{"compound": "K2CoFeO4", "space_group": "I-4", "method": "r2SCAN+U", "ΔH_f [eV/atom]": -1.61}
{"compound": "Li2AgAl", "space_group": "F-43m", "method": "DFT (r2SCAN)", "ΔH_f [eV/atom]": -0.23}
{"compound": "PrBi7", "space_group": "P4/nmm", "method": "DFT (r2SCAN)", "ΔH_f [eV/atom]": -0.21}
{"compound": "Pa2FeSb4", "space_group": "P-4m2", "method": "r2SCAN+rVV10", "ΔH_f [eV/atom]": -0.52}
{"compound": "NaTlF2", "space_group": "C2/c", "method": "r2SCAN+rVV10", "ΔH_f [eV/atom]": -2.33}
{"compound": "CsCu₂VS₄", "space_group": "#40", "method": "r2SCAN+rVV10", "ΔH_f [eV/atom]": -1.00}
{"compound": "SiH4", "space_group": "I-43m", "method": "r2SCAN+D4", "ΔH_f [eV/atom]": 0.00}
{"compound": "AuSbF₈", "space_group": "#2", "method": "r2SCAN+rVV10", "ΔH_f [eV/atom]": -1.90}
{"compound": "S₅O₄", "space_group": "#1", "method": "rev-vdW-DF2", "ΔH_f [eV/atom]": -0.56}
{"compound": "CaRh3Si2", "space_group": "P6/mmm", "method": "DFT (r2SCAN)", "ΔH_f [eV/atom]": -0.96}
{"compound": "Nb₂Re", "space_group": "#164", "system": "no spin", "method": "DFT (r2SCAN)", "ΔH_f [eV/atom]": -0.25}
{"compound": "CrTiOCl7", "space_group": "Fmm2", "method": "DFT-PBE", "ΔH_f [eV/atom]": -1.39}
{"compound": "VFeRh", "space_group": "#107", "method": "DFT (r2SCAN)", "ΔH_f [eV/atom]": -0.23}
{"compound": "vacancy-ordered double perovskite cesium hexabromopalladate", "method": "r2SCAN+rVV10", "ΔH_f [eV/atom]": -1.19}
{"compound": "Ti₂Fe₃Al₂", "space_group": "#191", "method": "DFT-PBE", "ΔH_f [eV/atom]": -0.25}
{"compound": "TiMn₅Ga₃Sn", "space_group": "#8", "method": "r2SCAN+rVV10", "ΔH_f [eV/atom]": -0.22}
{"compound": "BaTlPb₂", "space_group": "#123", "method": "DFT (r2SCAN)", "ΔH_f [eV/atom]": -0.41}
{"compound": "C₃H₃N₃Cl₄", "space_group": "#5", "method": "DFT (r2SCAN)", "ΔH_f [eV/atom]": 0.01}
{"compound": "SrMgScF7", "space_group": "Cmc21", "method": "r2SCAN+rVV10", "ΔH_f [eV/atom]": -4.14}
{"compound": "KPdReO₅", "space_group": "#74", "method": "DFT (r2SCAN)", "ΔH_f [eV/atom]": -1.51}
{"compound": "ScFeGe", "space_group": "P-62m", "method": "DFT (r2SCAN)", "ΔH_f [eV/atom]": -0.57}
{"compound": "potassium lithium molybdate", "space_group": "#173", "method": "r2SCANh", "ΔH_f [eV/atom]": -2.27}
{"compound": "NaAgAl2S4", "space_group": "Pc", "method": "DFT-PBE", "ΔH_f [eV/atom]": -0.99}
{"compound": "Ag2PS3", "space_group": "C2/m", "method": "r2SCANh", "ΔH_f [eV/atom]": -0.25}
{"compound": "RbBaCl₃", "space_group": "#148", "method": "DFT (r2SCAN)", "ΔH_f [eV/atom]": -2.60}
{"compound": "B3O4F", "space_group": "Pc", "method": "r2SCAN+rVV10", "ΔH_f [eV/atom]": -2.60}
{"compound": "Pd₂MnGa", "space_group": "#139", "method": "DFT (r2SCAN)", "ΔH_f [eV/atom]": -0.59, "lab value": "Pd2MnGa (L21, Fm-3m): formation enthalpy = -218 kJ/mol"}
{"compound": "LiReO4", "space_group": "P63mc", "method": "r2SCAN+U", "ΔH_f [eV/atom]": -2.08, "lab value": "LiReO4 (phase not stated): formation enthalpy = -1060.4 kJ/mol, or -1.8317 eV/atom (298.15 K)"}
{"compound": "ThNi₃Pt₂", "space_group": "#160", "method": "DFT (r2SCAN)", "ΔH_f [eV/atom]": -0.57}
{"compound": "barium metatantalate", "space_group": "#162", "method": "DFT-PBE", "ΔH_f [eV/atom]": -3.02}
{"compound": "Cu₂Fe₂S₃", "space_group": "#63", "method": "r2SCAN+rVV10", "ΔH_f [eV/atom]": -0.33}
{"compound": "K₃Bi₄As₃", "space_group": "#147", "method": "DFT-PBE", "ΔH_f [eV/atom]": -0.26}